Formula	Case	Theory	Remark	¹⁷O QCC (C_Q) [MHz]
amorphous InGaZnO4	O atom (bonded to 2 In, 1 Ga and 1 Zn; 3.44 Å from the defect) at an O vacancy holding one H (charge -1; as H on metal; the missing O was bonded to 3 In and 1 Ga; nearest metals Ga at 1.5 Å, Zn at 1.9 Å, Ga at 2.2 Å, Zn at 3.2 Å and Ga at 3.3 Å)	LAK on r2SCAN geometries	such values missed their lab check; a learned potential made the glass; metals trap two of the electrons, and in HSE06 such forms are almost never as stable as charge +1	1.88